First-principles data

According to r2SCAN+rVV10, a cluster of 4 Mg atoms on a single layer of 1T-PtSe2 (remark: this method missed its lab check; reactions weren't searched for, so a lower one may exist) has an energy of a form that breaks surface bonds, relative to the lowest intact form of -4.15 eV.